We ran rev-vdW-DF2 on (CH3)2NNH2 on Ru(0001) with preadsorbed ethylbenzene (1.3 molecules/nm²) (1.59 nm² cell, PhEt: ethylbenzene) and found that its minimum bond length from adsorbed-species nitrogen to surface ruthenium is 2.20 Å, its internal C-N bond length of the adsorbate is 1.48 Å and its N–N bond length in the adsorbate is 1.48 Å.